BaZn in Pm-3m was studied in r2SCAN, from the optical spectrum, where its plasma energy of the free electrons equals 4.95 eV.

Within r2SCAN+rVV10, from the optical spectrum, SrGa<sub>3</sub> in Cmcm (wavelength: 633, thickness: 10) is found to have a plasma energy of the free electrons of 4.45 eV.

Within r2SCAN, from the optical spectrum, Li3Ge in Fm-3m is found to have a plasma energy of the free electrons of 5.97 eV.

Zr<sub>3</sub>CuAl<sub>5</sub> in P-3m1 was studied in r2SCAN, from the optical spectrum, where its plasma energy of the free electrons equals 2.44 eV.

NbFeB<sub>3</sub> in Cmcm (wavelength: 450, thickness: 10) was studied in PBEsol, from the optical spectrum, where its plasma energy of the free electrons equals 3.04 eV.

Within r2SCAN, from the optical spectrum, Y2Pt in Pnma (wavelength: 633, thickness: 10) is found to have a plasma energy of the free electrons of 2.68 eV.

LiPd<sub>2</sub>Ga<sub>2</sub> in P-3m1 (wavelength: 633, thickness: 10) was studied in PBE, from the optical spectrum, where its plasma energy of the free electrons equals 6.72 eV.

BaCaHg in I4mm (wavelength: 532, thickness: 10) was studied in PBEsol, from the optical spectrum, where its plasma energy of the free electrons equals 3.60 eV.

Within r2SCAN+rVV10, from the optical spectrum, Ta<sub>2</sub>Si<sub>3</sub>Te in Cmcm is found to have a plasma energy of the free electrons of 3.32 eV.

Ta<sub>3</sub>W<sub>5</sub>ReRu in P4mm (wavelength: 633, thickness: 10) was studied in PBE, from the optical spectrum, where its plasma energy of the free electrons equals 3.92 eV.

Within PBE, from the optical spectrum, SrPt<sub>2</sub>Ge<sub>2</sub> in I4/mmm (wavelength: 633, thickness: 10) is found to have a plasma energy of the free electrons of 5.36 eV.

Pd<sub>2</sub>CuAl<sub>3</sub> in P-3m1 was studied in r2SCAN, from the optical spectrum, where its plasma energy of the free electrons equals 6.93 eV.

HfTaB<sub>4</sub> in Immm (wavelength: 633, thickness: 10) was studied in PBEsol, from the optical spectrum, where its plasma energy of the free electrons equals 7.14 eV.

RhB in P6<sub>3</sub>/mmc was studied in r2SCAN, from the optical spectrum, where its plasma energy of the free electrons equals 4.82 eV.

Cu3Au-type Pd<sub>3</sub>Pb was studied in r2SCAN, from the optical spectrum, where its plasma energy of the free electrons equals 1.81 eV.

Within r2SCAN, from the optical spectrum, CaBe<sub>2</sub>Ge<sub>2</sub> in P4/nmm is found to have a plasma energy of the free electrons of 5.35 eV.